monoclinic Mn3SSe2 (C2/m), biaxially strained by +3% in the (010) plane | GGA-PBEsol | calculated band gap 0.27 eV
monoclinic Zr4Bi5P3 (Pm) | LDA | volume 23.3 Å³ per atom